{"formula": "BeInAlTe4", "sg": "I-4", "case": "(100) surface, against: ZnTe", "xc": "band alignment (HSE06, as a correction to r2SCAN+rVV10)", "HSE06 conduction band offset relative to ZnTe [eV]": -1.15, "HSE06 VBO for holes coming from ZnTe [eV]": 0.58, "lowest carrier injection barrier from ZnTe calculated with the HSE06 hybrid functional [eV]": -1.15}